Ru2Al3 [I4/mmm], Mg on Al's site, the 4e Al site; DFT-r2SCAN (remark: not checked against measurements); relative formation energy of Mg (most stable site = 0) under extreme Ru-rich conditions, at which a native defect forms at no energy cost: 0.00 eV; relative formation energy of Mg (most stable site = 0) under extreme Al-rich conditions, at which a native defect forms at no energy cost: 0.93 eV; defect formation energy relative to the lowest-energy Mg site, with chemical potentials halfway between their extremes: 0.00 eV